Computed values

Task: estimate the PBEsol result for Ir₂Ni [P-3m1].
Answer: volume 13.0 Å³/atom

Task: estimate the r2SCAN+D3(BJ)-ATM result for strontium stannate [Imma] (+6.75% shear strain between [001] and [100]) (remark: without LO-TO splitting).
Answer: highest zone-center phonon 777 cm-1

Task: estimate the PBEsol result for AsLiOSr₂ [P4/mmm].
Answer: bulk modulus 57 GPa

Q: What does SevenNet-l3i5 (machine-learned potential) give for AgIn₃La₂ [Cm]?
A: The volume is 28.0 Å³/atom.

Q: What does PBEsol give for lithium indium oxide [R-3m] (remark: doubtful)?
A: The hole mass (harmonic mean over directions) is 1.110 m_e.

Task: estimate the PET-OMAD-S (machine-learned potential) result for GaMg₂Zr [I4/mmm] (on the lattice of ZrIn2Ga).
Answer: lowest optical phonon at the zone centre (negative if imaginary) 73.14 cm⁻¹

Q: What does PBE0 give for Cd₂SeTe [P-4m2] (-2.25% uniaxial strain along [001], other dimensions held)?
A: The calculated band gap is 1.83 eV.

Q: What does optB88-vdW give for CaAgSeCl [R-3m] (-1.5% biaxial strain in the (0001) plane)?
A: The energy relative to the unstrained cell is 1.594 meV/atom and the mean in-plane stress, positive in tension is -0.677 GPa.